DFT results

Compound  Case  Functional  Remark  Result
bare diamond(100) with an (2×1) reconstruction of symmetric dimers  N atom (in C8H23HfN4; bonded to 2 C and Hf; N-C 1.45 Å, N-Hf 2.03 Å) of reacted Hf(NMe2)4 (split into C8H23HfN4 (on C) and H (on C)), coverage 0.99 per nm²  r²SCAN ΔSCF on r²SCAN+rVV10 geometries  its lab check passed, but had no case like this; other products may be lower  N 1s binding energy (referenced to the vacuum level of the adsorbate-free surface, calibrated to one measured line) 403.35 eV
bare GaN(10-10)  surface N atom (bonded to 3 Ga, and to Si of the adsorbate; 0.2 Å above the adsorbate-free surface's top heavy atom) beside reacted SiHCl3 (split into Cl2HSi (on Ga and N) and Cl (on Ga)), coverage 1.01 per nm²  HSE06 ΔSCF on r²SCAN+rVV10 geometries  its lab check passed, but had no case like this; other products may be lower  N 1s binding energy (referenced to the vacuum level of the adsorbate-free surface, calibrated to one measured line) 402.72 eV; N 1s BE shift from the substrate signal 0.93 eV
bare β-Si$_3$N$_4$ (0001) surface  surface N atom (bonded to 2 Si, and to Si of the adsorbate; 0.3 Å below the adsorbate-free surface's top heavy atom) beside the adsorbed product of the step SiCl3* → SiCl2* + Cl* (earlier: Si2Cl6 dissociates at its bond to SiCl3; SiCl3 = trichlorosilyl), coverage 0.67 per nm²  HSE06 ΔSCF on r²SCAN+rVV10 geometries  its lab check passed, but had no case like this; the surface is metastable, as it has a lower form; the product may have lower forms  N 1s binding energy (referenced to the vacuum level of the adsorbate-free surface, calibrated to one measured line) 402.96 eV; N 1s BE shift from the substrate signal 0.30 eV
nitrided 4H-SiC(11$\bar{2}$0)/SiO$_2$ stack  N atom (bonded to 1 H at 1.03 Å and 3 Si at 1.84 to 1.90 Å; bonded to the added H; 0.8 Å into the 4H-SiC from the interface) at interstitial H (charge +1; 0.1 Å into the amorphous SiO2 from the interface) in a stack  HSE06 ΔSCF  atoms' shifts narrowly missed their lab check; one small model of the interface  binding-energy separation between the N 1s core level and the 4H-SiC VBM (calibrated with one measured line) 398.99 eV
hydroxylated α-cristobalite SiO$_2$(101) (single silanols, 4.9 OH/nm²)  N atom (in Cl2H2NV; bonded to 2 H and V; donating an H bond to O) of the adsorbed product of the step O-VCl3* + NH3 → O-VCl2(NH2)* + HCl (earlier: VCl4 binds at O-H and loses Cl as HCl), coverage 0.61 per nm²  PBEsol ΔSCF on r²SCAN+rVV10 geometries  its lab check passed, but had no case like this; the product may have lower forms  N 1s binding energy (referenced to the vacuum level of the adsorbate-free surface, calibrated to one measured line) 404.08 eV
clean TiN(100) slab  N atom (in C6H14N; bonded to 2 C, and to Ti of the surface) of the adsorbed product of the step SiH3* → SiH2* + H* (earlier: SiH3(NiPr2) dissociates at its bond to NiPr2), coverage 0.86 per nm²  PBEsol ΔSCF on r²SCAN+rVV10 geometries  its lab check passed, but had no case like this; the product may have lower forms  N 1s core-level binding energy relative to E$_F$ (calibrated against one experimental peak) 397.72 eV; N 1s BE shift from the substrate signal 0.28 eV
amorphous Al2O3 on amorphous InGaZnO4  added N atom (bonded to 1 Ga at 1.87 Å, 1 Al at 1.98 Å and 2 In at 2.09 to 2.20 Å; 0.6 Å into the amorphous InGaZnO4 from the interface) at an O vacancy with 2 N in place of 2 O beside it (charge +2; 0.8 Å into the amorphous InGaZnO4 from the interface) in a stack  PBEsol ΔSCF on HSE06 geometries  atoms' shifts narrowly missed their lab check; one small model of the interface; includes a wider rearrangement of the stack  N 1s photoelectron binding energy E$_b$ (from the a-InGaZnO$_4$ valence-band top, scale anchored to one experimental line) 394.95 eV
Ru(0001) (clean surface)  N atom (bonded to H, C and Si; one of 2 alike) of intact adsorbed SiH2(NHtBu)2, coverage 0.63 per nm²  r²SCAN ΔSCF on r²SCAN+rVV10 geometries  its lab check passed, but had no case like this; at best metastable, as a reacted form is lower  N 1s core-level binding energy relative to E$_F$ (calibrated against one experimental peak) 397.88 eV
bare Cu(111)  N atom (bonded to 2 C and W, and to Cu of the surface; one of 2 alike) of intact adsorbed W(NtBu)2(NMe2)2, coverage 0.67 per nm²  r²SCAN ΔSCF on r²SCAN+rVV10 geometries  its lab check passed, but had no case like this  N 1s core-level binding energy relative to E$_F$ (calibrated against one experimental peak) 398.66 eV
Si(100)-(2×1) with every dimer capped by one NH$_2$ and one H, the NH$_2$ groups aligned on one side of the row  surface N atom (bonded to 2 H, and to C of the adsorbate; 0.8 Å above the adsorbate-free surface's top heavy atom; one of 2 alike) beside reacted hexafluorobutadiene (turned into C4H4F6N2 (with H4N2 from the slab, on Si)), coverage 0.85 per nm²  PBEsol ΔSCF on r²SCAN+rVV10 geometries  its lab check passed, but had no case like this; other products may be lower  N 1s binding energy (referenced to the vacuum level of the adsorbate-free surface, calibrated to one measured line) 404.10 eV
hydroxylated hexagonal La2O3(0001), with 10.0 OH per nm²  N atom (bonded to 2 H and C, and to La of the surface; donating 2 H bonds to O) of intact adsorbed aniline, coverage 0.83 per nm²  r²SCAN ΔSCF on r²SCAN+rVV10 geometries  its lab check passed, but had no case like this; one of several forms of this termination; the surface is metastable, as it has a lower form; a bond of the surface opens; a little less sure, as it converged slowly  N 1s binding energy (referenced to the vacuum level of the adsorbate-free surface, calibrated to one measured line) 403.28 eV
metal-insulator-metal stack of monoclinic (010) HfO$_2$ with (001) TiN electrodes and an additional oxygen dose of 7.5 × 10¹⁴ atoms/cm²  N atom (bonded to 1 N at 1.40 Å and 3 Ti at 2.01 to 2.07 Å; 2.6 Å from the defect's centre; in the electrode's outer plane) at interstitial O (0.3 Å into the electrode from the electrode's outer plane) in a stack  LAK ΔSCF on r²SCAN geometries  atoms' shifts narrowly missed their lab check; one small model of the interface; includes a wider rearrangement of the stack; atoms move off their sites  Fermi-level-referenced N 1s binding energy (calibrated with one measured line) 397.49 eV; N 1s core-level shift relative to the mean binding energy inside the defect-free electrode 0.50 eV